PET-OMat-S (machine-learned potential) predicts that BaPt<sub>4</sub>Al (#216) has a lowest optical phonon at the zone centre (negative if imaginary) of -59.67 cm⁻¹.